compound & space group & system & functional & result \\
\hline
(NF4)(HF2) & I-4m2 & - & r²SCAN+D4 & density 2.12 g/cm³; energy above competing phases 29 meV/atom \\
BaCdIn2Pb & I4mm & - & r²SCAN, from the optical spectrum & plasma energy of the free electrons 3.43 eV \\
CrTeCl & I41md & - & r²SCAN+rVV10 & density-of-states mass of the electrons 1.33 mₑ; electron mass in the lightest direction 0.83 mₑ; electron mass in the heaviest direction 0.93 mₑ; electrons' distance to the next band at their edge 0.04 eV; density-of-states mass of the holes 1.55 mₑ; hole mass in the lightest direction 1.29 mₑ \\
ZrNb3 & P4/nmm & - & DFT (PBEsol) & logarithmic mean energy of the phonons that couple 11.2 meV; London penetration depth without defects 53 nm; coherence length without defects 9 nm; spread of the superconducting gap over the Fermi surface 17 %; product of λ and the phonons' mean square energy 362 meV² \\
BaSrTi2O6 & Cm & - & HSE06 hybrid DFT & formation energy -3.25 eV/atom \\
ScMgP8 & C2 & - & DFT (PBEsol) & volume 19.1 Å³/atom \\
InTi4N3 & P63/mmc & - & r²SCAN, from the Fermi surface & mean plasma frequency 1.43 eV \\
Hf2HgB2Te & P3m1 & wavelength: 1064, thickness: 10 & r²SCAN, for the best-conducting or the mean polarisation & energy of the lowest plasmon for the best-conducting or the mean polarisation 18.52 eV \\